Simulation summary

Q: What does RPBE give for the (110) surface plane of Ag$_2$GeTe$_4$Zn [#82] (remark: relaxed again to a volume 13% larger than its try's)?
A: The adsorption energy of H by RPBE is 0.61 eV.

Task: estimate the r2SCAN result for AlAsGa$_2$Te$_3$ [#8].
Answer: shear modulus 26 GPa and Young's modulus 64 GPa

Q: What does r2SCAN give for a neutral vacant barium site (Va$_{\mathrm{Ba}}$) in Ba$_3$Pt$_8$Tl [#160] (Ba-rich)?
A: The defect formation energy is 2.30 eV.

Task: estimate the r2SCAN+rVV10 result for Mg5O4(OH)2 [R-3m].
Answer: volume 8.6 Å³/atom